Computed values

Crystal	Symmetry	Functional	Result
Ti3SSe3Te2	P3m1, #156	rVV10	density of states N(E) averaged over approximately E_F ± 0.2 eV 0.414 states/eV per atom; Voigt–Reuss–Hill shear modulus 19.48 GPa; VRH-averaged elastic modulus E 49.32 GPa; C11 93.78 GPa; C12 25.64 GPa; C13 15.05 GPa
B2 cobalt aluminide	-	GGA-PBEsol	density of states N(E) averaged over approximately E_F ± 0.2 eV 0.481 states/eV per atom; average v_F 3.087 10⁵ m/s